First-principles data

the elementary step CH2OH* → CHOH* + H* at the Co/Si-terminated (100) surface of CoSi was studied in harmonic transition-state theory on RPBE//rev-vdW-DF2, where its log10 of the rate constant of the forward reaction in s⁻¹ at 200 °C equals 9.3, its log10 of the rate constant of the forward reaction in s⁻¹ at 300 °C equals 10.0, its log10 of the rate constant of the forward reaction in s⁻¹ at 400 °C equals 10.6 and its log10 kb (s⁻¹ per site, unit coverages) at 300 °C equals 11.7.
Within harmonic transition-state theory on rev-vdW-DF2, the elementary step Al(CH3)3* + RhCl3* → Al(CH3)3Cl* + RhCl2* on Al/Rh-terminated RhAl(110) (remark: this method missed its lab check on barriers; a pose with a barely broken bond is lower; close to its periodic image, so may depend on the cell's size; further bonds break past the saddle) is found to have a log10 kb (s⁻¹ per site, unit coverages) at 300 °C of 6.7.
The Se_O defect in baddeleyite-type hafnium oxide (O site type: 4 × Hf at mean 2.20 Å, spin polarization 0 μB at q = +4 and 1 μB at q = +3, metastable minimum used for q = +3) was studied in HSE06 (remark: it has rearranged away from the named sites; one charge is never the lowest (negative U); such values missed their lab check), where its Franck–Condon relaxation energy in charge state +4 after a vertical transition from charge state +3 equals 2.15 eV, its Huang–Rhys S of the final charge state +4 after a vertical transition at the geometry of charge state +3 equals 52, its ħΩ (charge +4, +4/+3 configuration coordinate) equals 38 meV, its Franck–Condon relaxation energy in charge state +3 after a vertical transition from charge state +4 equals 1.99 eV, its Huang–Rhys S of the final charge state +3 after a vertical transition at the geometry of charge state +4 equals 68 and its ħΩ (charge +3, +4/+3 configuration coordinate) equals 26 meV.
Within harmonic transition-state theory on RPBE//rev-vdW-DF2, RhCl(CO)2(ads) → RhCl(CO)(ads) + CO(ads) on O-covered Rh(111), initial O coverage 6.0 atoms nm⁻² (in-plane cell area 1.01 nm²) (remark: the barrier may be too high, as the path starts above the reactants' lowest state; may be too fast, as any rise to the separated fragments isn't counted) is found to have a log10 of the rate constant of the forward reaction in s⁻¹ at 200 °C of 5.9, a log10 of the rate constant of the forward reaction in s⁻¹ at 300 °C of 7.1, a log10 of the rate constant of the forward reaction in s⁻¹ at 400 °C of 7.9 and a log10 γ (reaction probability per gas-phase collision with the surface, no blocking by the layer, 300 °C) of -2.6.
Within ωB97M-V//ωB97X-D3(BJ), gaseous InCl2(NEt2) (name: dichloro(diethylamido)indium) (remark: the ion is at best metastable) is found to have an energy of the relaxed cation relative to the cation at the neutral geometry of -0.59 eV.
SiH2Br2 adsorbed on Si-terminated tetragonal WSi2(112) was studied in optB88-vdW//rev-vdW-DF2 (remark: the same calculation in rev-vdW-DF2 missed its lab check on binding energies), where its adsorption free energy in the harmonic approximation at 200 °C and 10 Pa equals 0.69 eV, its adsorption free energy in the harmonic approximation at 300 °C and 10 Pa equals 0.94 eV and its adsorption free energy in the harmonic approximation at 400 °C and 10 Pa equals 1.18 eV.
Ruddlesden-Popper Sr2TiO4 with 2 Ba for Sr in 4 formula units (lowest arrangement found, stress-free, space group Pmma, the ideal Ruddlesden-Popper cell's axes a ≤ b) was studied in PBEsol (remark: the same calculation in r2SCAN+rVV10 missed its lab check), where its frequency of the soft mode polarized along a equals 76 cm⁻¹, its frequency of the b-polarised soft phonon equals 76 cm⁻¹, its frequency of the soft mode polarized along c equals 203 cm⁻¹, its fractional soft-mode contribution to ε_ion along a equals 0.15, its soft-mode share of the b-axis lattice permittivity equals 0.15 and its fraction of the c-axis ionic permittivity due to the soft mode equals 0.38.
Within r2SCAN + transition-state theory with a kT/h prefactor, a regular near-interface Si–Si bond in SiO2/Si(001) model 3 (1.6 Å into the Si from interface 1, total charge 0, reaction: Si-Si + HF → Si-F + H-Si) (remark: one path at one site in one model; an end point may not be fully relaxed; not checked against measurements) is found to have a log10 of the ZPE-corrected forward rate constant in s⁻¹ at 125 °C of -7.9, a log10 of the ZPE-corrected forward rate constant in s⁻¹ at 400 °C of 0.9, a common logarithm of the zero-point-corrected back-reaction rate in s⁻¹ at 125 °C of -11.6 and a common logarithm of the zero-point-corrected back-reaction rate in s⁻¹ at 400 °C of -1.4.
Within r2SCAN+rVV10//rev-vdW-DF2, Ir(CH2CHCH2)3 adsorbed on CH3C-precovered Ir(111) with 3.7 CH3C per nm² (in-plane cell area 1.61 nm²) (remark: the same calculation in rev-vdW-DF2 missed its lab check on clean surfaces) is found to have a surface binding energy of the adsorbate, Eb (negative if bound) of -1.02 eV.
the gas-phase reaction Al(CH3CH(CH2)CH3)2(CH2CHCH2) → Al(CH3CH(CH2)CH3)(CH2CHCH2)(CH3CHCH2) + CH3 was studied in PBE0-D3(BJ) (remark: not checked against measurements), where its 298 K enthalpy of reaction equals 314.7 kJ/mol and its entropy change of the reaction at 298 K and 1 bar equals 183 J/(mol K).
The Si primary knock-on atom (PKA) in silicon (space group Fd-3m, #227) (primary knock-on atom with 4 bonds to Si, directed along [-0.49 -1 -0.87], 56° from head-on with a bonded neighbor, aimed 1.4 Å wide of the Si atom 3.6 Å ahead, 144-atom system at 0 K) was studied in r2SCAN molecular dynamics (remark: not checked against measurements; may be too low, as the damage wasn't relaxed; from the kinematics of one head-on collision with a free atom), where its minimum incident H ion energy to transfer the threshold displacement energy (any surviving defect) equals 135 eV, its minimum incident He ion energy to transfer the threshold displacement energy (any surviving defect) equals 41.2 eV, its minimum incident B ion energy to transfer the threshold displacement energy (any surviving defect) equals 22.4 eV, its minimum incident F ion energy to transfer the threshold displacement energy (any surviving defect) equals 18.7 eV, its minimum incident Ar ion energy to transfer the threshold displacement energy (any surviving defect) equals 18.6 eV and its minimum incident As ion energy to transfer the threshold displacement energy (any surviving defect) equals 22.7 eV.
the gas-phase addition MoO2F2 + SiH4 → MoO(SiH3)(OH)F2 was studied in transition-state theory with Eckart tunneling on PW6B95-D3(BJ)//ωB97X-D3(BJ) (remark: not checked against measurements; may be far slower at low pressure), where its log10 k_HPL at 100 °C (k in cm³/molecule/s) equals -35.1, its log10 k_HPL at 200 °C (k in cm³/molecule/s) equals -30.5, its log10 k_HPL at 300 °C (k in cm³/molecule/s) equals -27.4 and its log10 k_HPL at 400 °C (k in cm³/molecule/s) equals -25.2.